First-principles data

With r²SCAN, we obtain for a Zn atom (bonded to 4 O; to 5 O without the defect; 2.44 Å from the defect) at interstitial H (charge -1; as H on metal; nearest metals Zn at 1.6 Å, Zn at 1.7 Å, Zn at 2.4 Å, Zn at 2.4 Å and Zn at 3.0 Å) in amorphous Ga-Zn oxide (Ga:Zn = 1:5) (remark: such values missed their lab check; a learned potential made the glass; usually not the lowest form at this charge) a C_Q(⁶⁷Zn) of 26.4 MHz and an electric field gradient asymmetry parameter of 0.59.
With LAK on r2SCAN geometries, we obtain for a Zn atom (bonded to 4 O; 3.50 Å from the defect) at interstitial H (charge -1; as a hydroxyl; nearest metals Ga at 2.5 Å, Zn at 2.6 Å, Ga at 2.7 Å, Zn at 2.7 Å and Zn at 2.9 Å) in amorphous Ga-Zn mixed oxide with a molar Ga-to-Zn ratio of 2:1 (remark: such values missed their lab check; a learned potential made the glass; metals trap two of the electrons; includes a lasting rearrangement of the glass) a C_Q(⁶⁷Zn) of 10.9 MHz.